Calculated properties

compound, symmetry, case, theory, remark, total spin-up minus spin-down population of the N atoms [electrons], total spin-up minus spin-down population of the Sb atoms [electrons], total spin-up minus spin-down population of the Si atoms [electrons]
β-Si3N4, P63/m, "Sb on Si's site, charge 0, spin 1/2, about Cs symmetry", DD-PBE0 on HSE06 geometries, this charge is never the stable one, 0.61, 0.32, 0.07